Task: estimate the DFT-r2SCAN result for the (11-20) face of rhombohedral HfZr2NbN4 (hafnium zirconium niobium nitride) (R-3m) (thickness t = 4.8 Å).
Answer: mean nearest-neighbour distance 2.176 Å, slab thickness d between the centres of the outermost atoms 3.123 Å and shortest interatomic distance d_min 2.156 Å

Q: What does DFT-r2SCAN give for the (100) face of tetragonal MoPtNi2 intermetallic (I4/mmm) (thickness t = 5.6 Å)?
A: The mean nearest-neighbour distance is 2.537 Å, the slab thickness d between the centres of the outermost atoms is 3.684 Å and the shortest interatomic distance d_min is 2.489 Å.

Task: estimate the DFT-PBEsol result for the (10-10) surface of FeCoSi (P-62m) (15.2 Å film).
Answer: mean nearest-neighbour distance 2.271 Å, slab thickness d between the centres of the outermost atoms 13.71 Å and shortest interatomic distance d_min 2.213 Å

Q: What does DFT-HSE06 give for the (110) face of cubic elpasolite Cs2KInCl6 (thickness t = 15.4 Å)?
A: The mean nearest-neighbour distance is 2.788 Å, the slab thickness d between the centres of the outermost atoms is 14.77 Å and the shortest interatomic distance d_min is 2.451 Å.

Q: What does DFT-r2SCAN give for the (10-10) face of trigonal HfPd3Al2 intermetallic (P-3m1) (thickness t = 3.8 Å)?
A: The mean nearest-neighbour distance is 2.522 Å, the slab thickness d between the centres of the outermost atoms is 2.543 Å and the shortest interatomic distance d_min is 2.428 Å.

Task: estimate the DFT-HSE06 result for the (100) face of orthorhombic FrCuO2 (francium copper oxide) (Cmcm) (thickness t = 13.7 Å).
Answer: mean nearest-neighbour distance 2.095 Å, slab thickness d between the centres of the outermost atoms 11.24 Å and shortest interatomic distance d_min 1.810 Å

Task: estimate the DFT-r2SCAN result for the (010) face of orthorhombic Ti3Ru intermetallic (Immm) (thickness t = 4.4 Å).
Answer: mean nearest-neighbour distance 2.482 Å, slab thickness d between the centres of the outermost atoms 2.644 Å and shortest interatomic distance d_min 2.394 Å

Q: What does DFT-r2SCAN give for the (110) face of tetragonal Ti4FePd3 intermetallic (P4/mmm) (thickness t = 4.0 Å) (remark: doubtful)?
A: The mean nearest-neighbour distance is 2.602 Å, the slab thickness d between the centres of the outermost atoms is 2.217 Å and the shortest interatomic distance d_min is 2.476 Å.

Q: What does DFT-PBEsol give for the (010) face of monoclinic SnGe2SeTe2 (Cm) (thickness t = 8.4 Å) (remark: doubtful: the k-mesh, or the interpolation on it, may be too coarse)?
A: The mean nearest-neighbour distance is 2.767 Å, the slab thickness d between the centres of the outermost atoms is 6.670 Å and the shortest interatomic distance d_min is 2.629 Å.

Q: What does DFT-r2SCAN give for the (100) surface of Sc2InN3 (P4/nmm) (4.8 Å film)?
A: The mean nearest-neighbour distance is 2.156 Å, the slab thickness d between the centres of the outermost atoms is 3.254 Å and the shortest interatomic distance d_min is 2.026 Å.

Task: estimate the DFT-r2SCAN result for the (11-20) face of rhombohedral TiNbMo4Ru2 intermetallic (R-3m) (thickness t = 4.4 Å).
Answer: mean nearest-neighbour distance 2.518 Å, slab thickness d between the centres of the outermost atoms 2.344 Å and shortest interatomic distance d_min 2.467 Å

Task: estimate the DFT-r2SCAN result for the (11-20) face of rhombohedral lithium indium diselenide (R-3m) (thickness t = 11.7 Å).
Answer: mean nearest-neighbour distance 2.611 Å, slab thickness d between the centres of the outermost atoms 10.27 Å and shortest interatomic distance d_min 2.513 Å

Q: What does DFT-HSE06 give for the (100) face of tetragonal Cs2GeI4 (I4/mmm) (thickness t = 5.8 Å)?
A: The mean nearest-neighbour distance is 3.162 Å, the slab thickness d between the centres of the outermost atoms is 3.490 Å and the shortest interatomic distance d_min is 2.785 Å.

Task: estimate the DFT-r2SCAN result for the (11-20) face of rhombohedral Ba2MgAu6Si (barium magnesium gold silicide) (R-3m) (thickness t = 13.5 Å).
Answer: mean nearest-neighbour distance 2.681 Å, slab thickness d between the centres of the outermost atoms 12.91 Å and shortest interatomic distance d_min 2.406 Å

Q: What does DFT-r2SCAN give for the (100) face of orthorhombic La2NiGaSi2 (lanthanum nickel gallium silicide) (Imm2) (thickness t = 4.1 Å)?
A: The mean nearest-neighbour distance is 2.564 Å, the slab thickness d between the centres of the outermost atoms is 3.058 Å and the shortest interatomic distance d_min is 2.302 Å.

Task: estimate the DFT-PBEsol result for the (100) face of tetragonal NaHgPS4 (I-4) (thickness t = 6.3 Å).
Answer: mean nearest-neighbour distance 2.196 Å, slab thickness d between the centres of the outermost atoms 5.285 Å and shortest interatomic distance d_min 1.981 Å

Q: What does DFT-r2SCAN give for the (100) surface of ScPtPdZn (I-4m2) (4.1 Å film)?
A: The mean nearest-neighbour distance is 2.566 Å, the slab thickness d between the centres of the outermost atoms is 2.393 Å and the shortest interatomic distance d_min is 2.544 Å.

Q: What does DFT-HSE06 give for the (110) face of tetragonal Cd2OS (I-42d) (thickness t = 3.9 Å)?
A: The mean nearest-neighbour distance is 2.213 Å, the slab thickness d between the centres of the outermost atoms is 2.876 Å and the shortest interatomic distance d_min is 2.140 Å.

Q: What does DFT-r2SCAN give for the (110) face of cubic HfPdZn2 intermetallic (F-43m) (thickness t = 4.4 Å)?
A: The mean nearest-neighbour distance is 2.717 Å, the slab thickness d between the centres of the outermost atoms is 3.263 Å and the shortest interatomic distance d_min is 2.650 Å.

Q: What does DFT-HSE06 give for the (001) face of cubic LaFeF6 (lanthanum iron fluoride) (Fm-3m) (thickness t = 12.8 Å)?
A: The mean nearest-neighbour distance is 1.973 Å, the slab thickness d between the centres of the outermost atoms is 12.27 Å and the shortest interatomic distance d_min is 1.793 Å.

Task: estimate the DFT-r2SCAN result for the (10-10) face of hexagonal Os2B3 (osmium boride) (P6_3/mmc) (thickness t = 10.1 Å).
Answer: mean nearest-neighbour distance 2.025 Å, slab thickness d between the centres of the outermost atoms 8.307 Å and shortest interatomic distance d_min 1.769 Å

Q: What does DFT-HSE06 give for the (11-20) face of rhombohedral FrKCl2 (francium potassium chloride) (R-3m) (thickness t = 9.3 Å)?
A: The mean nearest-neighbour distance is 3.168 Å, the slab thickness d between the centres of the outermost atoms is 7.447 Å and the shortest interatomic distance d_min is 3.032 Å.

Task: estimate the DFT-r2SCAN result for the (110) face of cubic TaFeRhZn intermetallic (F-43m) (thickness t = 4.2 Å).
Answer: mean nearest-neighbour distance 2.494 Å, slab thickness d between the centres of the outermost atoms 2.479 Å and shortest interatomic distance d_min 2.460 Å

Q: What does DFT-r2SCAN give for the (100) face of monoclinic Bi3Sb2Te2 (C2/m) (thickness t = 7.2 Å)?
A: The mean nearest-neighbour distance is 2.957 Å, the slab thickness d between the centres of the outermost atoms is 5.523 Å and the shortest interatomic distance d_min is 2.885 Å.

Task: estimate the DFT-HSE06 result for the (100) surface of Ag3PTe4 (Pmn21) (8.6 Å film).
Answer: mean nearest-neighbour distance 2.611 Å, slab thickness d between the centres of the outermost atoms 8.013 Å and shortest interatomic distance d_min 2.497 Å

Task: estimate the DFT-r2SCAN result for the (10-10) surface of MgCuSb (P63mc) (11.2 Å film).
Answer: mean nearest-neighbour distance 2.613 Å, slab thickness d between the centres of the outermost atoms 10.30 Å and shortest interatomic distance d_min 2.494 Å

Q: What does DFT-HSE06 give for the (11-20) surface of CdIn4As4Se (R3m) (6.5 Å film)?
A: The mean nearest-neighbour distance is 2.611 Å, the slab thickness d between the centres of the outermost atoms is 4.828 Å and the shortest interatomic distance d_min is 2.560 Å.

Q: What does DFT-PBEsol give for the (100) face of tetragonal PdNiAu6 intermetallic (I4/mmm) (thickness t = 6.0 Å)?
A: The mean nearest-neighbour distance is 2.725 Å, the slab thickness d between the centres of the outermost atoms is 4.143 Å and the shortest interatomic distance d_min is 2.601 Å.

Q: What does DFT-r2SCAN give for the (100) face of orthorhombic Ag4Al3 intermetallic (Immm) (thickness t = 6.1 Å)?
A: The mean nearest-neighbour distance is 2.664 Å, the slab thickness d between the centres of the outermost atoms is 4.742 Å and the shortest interatomic distance d_min is 2.619 Å.

Task: estimate the DFT-HSE06 result for the (010) face of monoclinic Pb4SnSe2Te3 (Cm) (thickness t = 6.7 Å).
Answer: mean nearest-neighbour distance 2.842 Å, slab thickness d between the centres of the outermost atoms 4.571 Å and shortest interatomic distance d_min 2.519 Å

Q: What does DFT-r2SCAN give for the (001) surface of Cu6Zn5Ge (P2/m) (6.4 Å film)?
A: The mean nearest-neighbour distance is 2.566 Å, the slab thickness d between the centres of the outermost atoms is 4.707 Å and the shortest interatomic distance d_min is 2.540 Å.

Q: What does DFT-r2SCAN give for the (11-20) surface of Sc4IrCoNi2 (R-3m) (6.6 Å film)?
A: The mean nearest-neighbour distance is 2.633 Å, the slab thickness d between the centres of the outermost atoms is 4.526 Å and the shortest interatomic distance d_min is 2.532 Å.